When a surface Hf atom (bonded to 6 O, and to O of the adsorbate; 2.0 Å below the adsorbate-free surface's top heavy atom) beside intact adsorbed EtOH on hydroxylated monoclinic HfO2(-111), with 2.3 terminal OH, 2.3 bridging OH and 2.3 H2O per nm² (coverage 0.76 per nm²) is calculated with HSE06 ΔSCF on r2SCAN+rVV10 geometries (remark: its lab check passed, but had no case like this; its calibration, in a metal, may not carry over; less sure for a transition metal in a compound), the binding energy Eb of the hafnium 4f7/2 level with respect to the vacuum level of the surface without adsorbates (calibrated to one measured line) is 21.11 eV. We ran r2SCAN ΔSCF on r2SCAN+rVV10 geometries on a Hf atom (bonded to 4 Br, and to 2 O of the surface) of intact adsorbed HfBr4 on amorphous SiO2 slab with 2.1 –OSiMe3/nm² and 2.1 OH/nm² on its surface (surface concentration Γ = 0.69 nm⁻²) (remark: its lab check passed, but had no case like this; one small patch, and a learned potential made the glass; the surface is metastable, as it has a lower form; its calibration, in a metal, may not carry over; less sure for a transition metal in a compound) and found that its binding energy Eb of the hafnium 4f7/2 level with respect to the vacuum level of the surface without adsorbates (calibrated to one measured line) is 21.99 eV.